Crystal & Space group & System & Method & Remark & Result & measured \\
\hline
SrYGa$_4$ & I-4m2 & - & r2SCAN & without LO-TO splitting & top optical phonon 251 cm⁻¹ & - \\
Co$_2$GaGe & Fm-3m & - & PBEsol & - & volume 11.7 Å³ per atom & - \\
Ba$_4$As$_2$HBr & R-3m & biaxial ε$_∥$ = -1.5%, (0001) plane & SOGGA & - & calculated band gap 1.11 eV & - \\
calcite-type strontium carbonate & - & - & HSE06 & - & energy of formation -2.36 eV per atom & SrCO3 (strontianite, Pnma): formation enthalpy = -1225.8 kJ/mol (298 K) \\
TiSi$_3$C$_4$ & P-4m2 & - & PBEsol & - & elastic Debye temperature 787.9 K & - \\
rubidium hydrogen selenide & P2$_1$/m & - & EV93 & - & mean electronic relative permittivity 2.755; long-wavelength refractive index (mean over directions) 1.660 & - \\
ZnPSe2S & P-1 & - & MACE-MPA-0+D3(BJ) (machine-learned potential) & - & volume 21.6 Å³ per atom & - \\
Ba$_3$In$_2$As$_3$P & C2 & - & PBEsol & - & calculated band gap 0.85 eV & - \\
Ag6Zn & C2/m & - & r2SCAN & - & mean distance from the Zn site to its 12 nearest neighbours 2.860 Å & - \\
LaInAlSn & Pmmm & - & PBEsol & - & bulk modulus 64 GPa & - \\
ordered Ta$_{0.5}$Nb$_{0.5}$As & Pc & - & PBEsol+DMFT & - & largest lasting moment of a d shell in the paramagnet 0.078 μB; largest instantaneous moment of a d shell 1.728 μB; mass enhancement of the quasiparticles 1.048 & - \\
Mn$_3$WB$_8$ & Fmmm & - & r2SCAN & - & mean distance from W to its 12 nearest neighbours 2.376 Å & - \\